Computed values

With r²SCAN, we obtain for Ta₂VMo₆ (C2/m) a volume-normalized absorption cross section of a small nanosphere in water (400–700 nm) of 10 μm²/μm³ and a volume-normalized absorption cross section of a small nanosphere in water (700–1350 nm) of 3.7 μm²/μm³.
With r²SCAN, we obtain for Mg5PtAu4 (P4/mmm) a volume-normalized absorption cross section of a small nanosphere in water (400–700 nm) of 11 μm²/μm³ and a volume-normalized absorption cross section of a small nanosphere in water (700–1350 nm) of 2.1 μm²/μm³.
Calculations on Sc₄FeAu₃ (P4/mmm) with r²SCAN yield a volume-normalized absorption cross section of a small nanosphere in water (400–700 nm) of 25 μm²/μm³ and a volume-normalized absorption cross section of a small nanosphere in water (700–1350 nm) of 7.6 μm²/μm³.
Calculations on LaPt₂Cu (R3̄m) with r²SCAN yield a volume-normalized absorption cross section of a small nanosphere in water (400–700 nm) of 15 μm²/μm³ and a volume-normalized absorption cross section of a small nanosphere in water (700–1350 nm) of 6.6 μm²/μm³.
Calculations on Y₈NTe₄Se₃ (R3̄m) with r2SCAN+rVV10 yield a volume-normalized absorption cross section of a small nanosphere in water (400–700 nm) of 23 μm²/μm³ and a volume-normalized absorption cross section of a small nanosphere in water (700–1350 nm) of 8.6 μm²/μm³.
Calculations on Ca₃Sn (P6₃/mmc) with r²SCAN yield a volume-normalized absorption cross section of a small nanosphere in water (400–700 nm) of 19 μm²/μm³ and a volume-normalized absorption cross section of a small nanosphere in water (700–1350 nm) of 4.3 μm²/μm³.
Calculations on CoGa5 (I4/mcm) with r²SCAN yield a volume-normalized absorption cross section of a small nanosphere in water (400–700 nm) of 6.5 μm²/μm³ and a volume-normalized absorption cross section of a small nanosphere in water (700–1350 nm) of 1.7 μm²/μm³.
With r²SCAN, we obtain for ScPd₈Sn₂ (Immm) a volume-normalized absorption cross section of a small nanosphere in water (400–700 nm) of 16 μm²/μm³ and a volume-normalized absorption cross section of a small nanosphere in water (700–1350 nm) of 5.1 μm²/μm³.
With r²SCAN, we obtain for Ca₂Pt₃GaSi₄ (P4̄m2) a volume-normalized absorption cross section of a small nanosphere in water (400–700 nm) of 22 μm²/μm³ and a volume-normalized absorption cross section of a small nanosphere in water (700–1350 nm) of 6.1 μm²/μm³.
With r²SCAN, we obtain for HfZrMoPt (F4̄3m) a volume-normalized absorption cross section of a small nanosphere in water (400–700 nm) of 11 μm²/μm³ and a volume-normalized absorption cross section of a small nanosphere in water (700–1350 nm) of 3.7 μm²/μm³.
With r²SCAN, we obtain for LaIrAl (Pnma) a volume-normalized absorption cross section of a small nanosphere in water (400–700 nm) of 15 μm²/μm³ and a volume-normalized absorption cross section of a small nanosphere in water (700–1350 nm) of 4.8 μm²/μm³.
Calculations on FePt₅ (P6̄2m) with r²SCAN yield a volume-normalized absorption cross section of a small nanosphere in water (400–700 nm) of 13 μm²/μm³ and a volume-normalized absorption cross section of a small nanosphere in water (700–1350 nm) of 2.8 μm²/μm³.
With r²SCAN, we obtain for SrCu₂Al₅ (Immm) a volume-normalized absorption cross section of a small nanosphere in water (400–700 nm) of 8.9 μm²/μm³ and a volume-normalized absorption cross section of a small nanosphere in water (700–1350 nm) of 4.8 μm²/μm³.
Calculations on Sc2Ni21B6 (Fm-3m) with r²SCAN yield a volume-normalized absorption cross section of a small nanosphere in water (400–700 nm) of 17 μm²/μm³ and a volume-normalized absorption cross section of a small nanosphere in water (700–1350 nm) of 4.9 μm²/μm³.
With r²SCAN, we obtain for V₃Rh₂ (I4/mmm) a volume-normalized absorption cross section of a small nanosphere in water (400–700 nm) of 8.7 μm²/μm³ and a volume-normalized absorption cross section of a small nanosphere in water (700–1350 nm) of 3.3 μm²/μm³.
Calculations on LaMgAuGe₂ (I4̄m2) with r²SCAN yield a volume-normalized absorption cross section of a small nanosphere in water (400–700 nm) of 13 μm²/μm³ and a volume-normalized absorption cross section of a small nanosphere in water (700–1350 nm) of 6.3 μm²/μm³.
Calculations on ZrPd₅Ga₂ (I4/mmm) with r²SCAN yield a volume-normalized absorption cross section of a small nanosphere in water (400–700 nm) of 9.0 μm²/μm³ and a volume-normalized absorption cross section of a small nanosphere in water (700–1350 nm) of 5.0 μm²/μm³.
Calculations on BiSn₂S₄ (R3̄m) with r2SCAN+rVV10 yield a volume-normalized absorption cross section of a small nanosphere in water (400–700 nm) of 8.9 μm²/μm³ and a volume-normalized absorption cross section of a small nanosphere in water (700–1350 nm) of 4.3 μm²/μm³.
Calculations on MgAuP (P3m1) with r²SCAN yield a volume-normalized absorption cross section of a small nanosphere in water (400–700 nm) of 9.4 μm²/μm³ and a volume-normalized absorption cross section of a small nanosphere in water (700–1350 nm) of 12 μm²/μm³.
Calculations on La₂Rh₆Sb (C2/m) with r²SCAN yield a volume-normalized absorption cross section of a small nanosphere in water (400–700 nm) of 17 μm²/μm³ and a volume-normalized absorption cross section of a small nanosphere in water (700–1350 nm) of 4.2 μm²/μm³.
Calculations on ScPtAl₂ (Cmcm) with r²SCAN yield a volume-normalized absorption cross section of a small nanosphere in water (400–700 nm) of 18 μm²/μm³ and a volume-normalized absorption cross section of a small nanosphere in water (700–1350 nm) of 5.0 μm²/μm³.
With r²SCAN, we obtain for Y4Ni3Rh (Pmm2) a volume-normalized absorption cross section of a small nanosphere in water (400–700 nm) of 16 μm²/μm³ and a volume-normalized absorption cross section of a small nanosphere in water (700–1350 nm) of 4.5 μm²/μm³.
With r²SCAN, we obtain for CaHf₂N₃ (P6₃/mmc) a volume-normalized absorption cross section of a small nanosphere in water (400–700 nm) of 19 μm²/μm³ and a volume-normalized absorption cross section of a small nanosphere in water (700–1350 nm) of 18 μm²/μm³.
Calculations on MgIrPtAl (F4̄3m) with r²SCAN yield a volume-normalized absorption cross section of a small nanosphere in water (400–700 nm) of 20 μm²/μm³ and a volume-normalized absorption cross section of a small nanosphere in water (700–1350 nm) of 5.4 μm²/μm³.
With r²SCAN, we obtain for MnPdPt₂ (P4/mmm) a volume-normalized absorption cross section of a small nanosphere in water (400–700 nm) of 12 μm²/μm³ and a volume-normalized absorption cross section of a small nanosphere in water (700–1350 nm) of 4.4 μm²/μm³.
Calculations on LuHCl (R-3m) with r2SCAN+rVV10 yield a volume-normalized absorption cross section of a small nanosphere in water (400–700 nm) of 14 μm²/μm³ and a volume-normalized absorption cross section of a small nanosphere in water (700–1350 nm) of 6.1 μm²/μm³.
With r²SCAN, we obtain for SrGa₅ (I4/mmm) a volume-normalized absorption cross section of a small nanosphere in water (400–700 nm) of 11 μm²/μm³ and a volume-normalized absorption cross section of a small nanosphere in water (700–1350 nm) of 4.0 μm²/μm³.
Calculations on Zr2ZnC (R-3m) with r²SCAN yield a volume-normalized absorption cross section of a small nanosphere in water (400–700 nm) of 14 μm²/μm³ and a volume-normalized absorption cross section of a small nanosphere in water (700–1350 nm) of 6.1 μm²/μm³.
Calculations on Th₃B₂C₃ (P2/m) with r²SCAN yield a volume-normalized absorption cross section of a small nanosphere in water (400–700 nm) of 18 μm²/μm³ and a volume-normalized absorption cross section of a small nanosphere in water (700–1350 nm) of 8.3 μm²/μm³.
With r²SCAN, we obtain for ScPdPtSn (F4̄3m) a volume-normalized absorption cross section of a small nanosphere in water (400–700 nm) of 21 μm²/μm³ and a volume-normalized absorption cross section of a small nanosphere in water (700–1350 nm) of 6.2 μm²/μm³.
With r²SCAN, we obtain for Ta₄NiSi (I422) a volume-normalized absorption cross section of a small nanosphere in water (400–700 nm) of 12 μm²/μm³ and a volume-normalized absorption cross section of a small nanosphere in water (700–1350 nm) of 4.5 μm²/μm³.
With r²SCAN, we obtain for CaPd₄Ag₂ (I4/mmm) a volume-normalized absorption cross section of a small nanosphere in water (400–700 nm) of 20 μm²/μm³ and a volume-normalized absorption cross section of a small nanosphere in water (700–1350 nm) of 7.5 μm²/μm³.